Computed values

orthorhombic Pca2₁ Hf0.5Zr0.5O2, (101) film at -3% biaxial strain, one quasi-random Hf16Zr16O64 cell, uniform polarization reversal with oxygen crossing the cation planes, through Pbcm
functional: r2SCAN+rVV10
remark: this method missed its lab check; real films switch at far lower fields
intrinsic coercive field from the path's steepest slope (forward): 12.6 MV/cm
intrinsic coercive field from the path's steepest slope (backward): 12.7 MV/cm

wurtzite-type AlN with magnesium substituted on 8.33% and tin on 8.33% of the cation sites, stress-free, one quasi-random Al40Mg4Sn4N48 cell, uniform polarization reversal through the layered hexagonal structure
functional: r²SCAN
remark: the same calculation in r2SCAN+rVV10 missed its lab check; real films switch at far lower fields
intrinsic coercive field from the path's steepest slope (forward): 28.7 MV/cm
intrinsic coercive field from the path's steepest slope (backward): 27.9 MV/cm

wurtzite-type Al0.67Sc0.33N with calcium substituted on 4.17% and titanium on 4.17% of the cation sites, stress-free, one quasi-random Al28Sc16Ti2Ca2N48 cell, uniform polarization reversal through the layered hexagonal structure
functional: GGA-PBEsol
remark: the same calculation in r2SCAN+rVV10 missed its lab check; probably an upper bound; real films switch at far lower fields
intrinsic coercive field from the path's steepest slope (forward): 7.0 MV/cm
intrinsic coercive field from the path's steepest slope (backward): 6.4 MV/cm

polar orthorhombic (Pca21) ZrO2 with In on 6.25% of the cation sites and compensating vacancies on 1.56% of the O sites, (001) film at 0% biaxial strain, one quasi-random Zr30In2O63 cell, uniform polarization reversal through the tetragonal structure
functional: GGA-PBEsol
remark: the same calculation in r2SCAN+rVV10 missed its lab check; real films switch at far lower fields
intrinsic coercive field from the path's steepest slope (forward): 8.1 MV/cm
intrinsic coercive field from the path's steepest slope (backward): 8.9 MV/cm

polar orthorhombic (Pca21) HfO2 with Y on 6.25% of the cation sites and compensating vacancies on 1.56% of the O sites, (111) film at -1% biaxial strain, one quasi-random Hf30Y2O63 cell, uniform polarization reversal through the tetragonal structure
functional: LDA
remark: the same calculation in r2SCAN+rVV10 missed its lab check; real films switch at far lower fields
intrinsic coercive field from the path's steepest slope (forward): 13.4 MV/cm
intrinsic coercive field from the path's steepest slope (backward): 11.6 MV/cm

polar orthorhombic (Pca21) Hf0.5Zr0.5O2 with Er on 6.25% of the cation sites and compensating vacancies on 1.56% of the O sites, (001) film at +2% biaxial strain, one quasi-random Hf15Zr15Er2O63 cell, uniform polarization reversal with oxygen crossing the cation planes, through Pbcm
functional: GGA-PBEsol
remark: the same calculation in r2SCAN+rVV10 missed its lab check; real films switch at far lower fields
intrinsic coercive field from the path's steepest slope (forward): 16.7 MV/cm
intrinsic coercive field from the path's steepest slope (backward): 15.8 MV/cm

wurtzite AlN with Be on 25% of the cation sites and Ti on 25% of the cation sites, stress-free, one quasi-random Al24Be12Ti12N48 cell, uniform polarization reversal through the layered hexagonal structure
functional: LDA
remark: the same calculation in r2SCAN+rVV10 missed its lab check; real films switch at far lower fields
intrinsic coercive field from the path's steepest slope (forward): 8.4 MV/cm
intrinsic coercive field from the path's steepest slope (backward): 6.7 MV/cm

wurtzite Al0.67Sc0.33N co-doped with Hf on 2.08% of cation sites and C on 2.08% of anion sites, stress-free, one quasi-random Al31Sc16HfCN47 cell, uniform polarization reversal through the layered hexagonal structure
functional: GGA-PBEsol
remark: the same calculation in r2SCAN+rVV10 missed its lab check; real films switch at far lower fields
intrinsic coercive field from the path's steepest slope (forward): 8.4 MV/cm
intrinsic coercive field from the path's steepest slope (backward): 7.5 MV/cm

polar orthorhombic (Pca21) ZrO2 with Ga on 6.25% of the cation sites and compensating vacancies on 1.56% of the O sites, (001) film at +2% biaxial strain, one quasi-random Zr30Ga2O63 cell, uniform polarization reversal with oxygen crossing the cation planes, through Pbcm
functional: LDA
remark: the same calculation in r2SCAN+rVV10 missed its lab check; real films switch at far lower fields
intrinsic coercive field from the path's steepest slope (forward): 15.6 MV/cm
intrinsic coercive field from the path's steepest slope (backward): 13.9 MV/cm

wurtzite-type AlN with strontium substituted on 8.33% and titanium on 8.33% of the cation sites, stress-free, one quasi-random Al40Sr4Ti4N48 cell, uniform polarization reversal through the layered hexagonal structure
functional: r²SCAN
remark: the same calculation in r2SCAN+rVV10 missed its lab check; real films switch at far lower fields
intrinsic coercive field from the path's steepest slope (forward): 30.2 MV/cm
intrinsic coercive field from the path's steepest slope (backward): 29.3 MV/cm

polar orthorhombic (Pca21) Hf0.5Zr0.5O2 with Ca on 6.25% of the cation sites and compensating vacancies on 3.12% of the O sites, (111) film at +2% biaxial strain, one quasi-random Hf15Zr15Ca2O62 cell, uniform polarization reversal with oxygen crossing the cation planes, through Pbcm
functional: GGA-PBEsol
remark: the same calculation in r2SCAN+rVV10 missed its lab check; real films switch at far lower fields
intrinsic coercive field from the path's steepest slope (forward): 18.6 MV/cm
intrinsic coercive field from the path's steepest slope (backward): 18.0 MV/cm

polar orthorhombic (Pca21) ZrO2 with La on 6.25% of the cation sites and H on 3.12% of the anion sites, stress-free, one quasi-random Zr30La2O62H2 cell, uniform polarization reversal through the tetragonal structure
functional: LDA
remark: the same calculation in r2SCAN+rVV10 missed its lab check; real films switch at far lower fields
intrinsic coercive field from the path's steepest slope (forward): 9.1 MV/cm
intrinsic coercive field from the path's steepest slope (backward): 4.9 MV/cm

polar orthorhombic (Pca21) Hf0.5Zr0.5O2 with Zn on 6.25% of the cation sites and W on 6.25% of the cation sites, stress-free, one quasi-random Hf14Zr14Zn2W2O64 cell, uniform polarization reversal with oxygen crossing the cation planes, through Pbcm
functional: r²SCAN
remark: the same calculation in r2SCAN+rVV10 missed its lab check; real films switch at far lower fields
intrinsic coercive field from the path's steepest slope (forward): 15.9 MV/cm
intrinsic coercive field from the path's steepest slope (backward): 14.7 MV/cm

polar orthorhombic (Pca21) Hf0.5Zr0.5O2 with Sc on 12.5% of the cation sites and compensating vacancies on 3.12% of the O sites, (111) film at +2% biaxial strain, one quasi-random Hf14Zr14Sc4O62 cell, uniform polarization reversal with oxygen crossing the cation planes, through Pbcm
functional: GGA-PBEsol
remark: the same calculation in r2SCAN+rVV10 missed its lab check; the polar phase is strongly distorted; real films switch at far lower fields
intrinsic coercive field from the path's steepest slope (forward): 21.7 MV/cm
intrinsic coercive field from the path's steepest slope (backward): 14.4 MV/cm

wurtzite-type AlN with strontium substituted on 8.33% and zirconium on 8.33% of the cation sites, stress-free, one quasi-random Al40Sr4Zr4N48 cell, uniform polarization reversal through the layered hexagonal structure
functional: GGA-PBEsol
remark: the same calculation in r2SCAN+rVV10 missed its lab check; real films switch at far lower fields
intrinsic coercive field from the path's steepest slope (forward): 29.8 MV/cm
intrinsic coercive field from the path's steepest slope (backward): 24.0 MV/cm

polar orthorhombic (Pca21) HfO2 with Gd on 6.25% of the cation sites and compensating vacancies on 1.56% of the O sites, (111) film at -3% biaxial strain, one quasi-random Hf30Gd2O63 cell, uniform polarization reversal with oxygen crossing the cation planes, through Pbcm
functional: LDA
remark: the same calculation in r2SCAN+rVV10 missed its lab check; real films switch at far lower fields
intrinsic coercive field from the path's steepest slope (forward): 15.1 MV/cm
intrinsic coercive field from the path's steepest slope (backward): 15.5 MV/cm